Calculated properties

| formula | case | theory | zero-point correction to the adsorption energy before reaction [eV] | zero-point correction to the reaction energy (from the separated reactants to the product) [eV] |
|---|---|---|---|---|
| otherwise H-saturated Si(001)(2×1) containing rebonded SB steps | reaction Si2Cl6(g) → Si2Cl5* + Cl* (dissociative adsorption) at two neighbouring rebonded atoms at a step's foot (bare Si and bare Si), lateral cell area of 4.73 nm² | r²SCAN+rVV10 | 0.01 | 0.03 |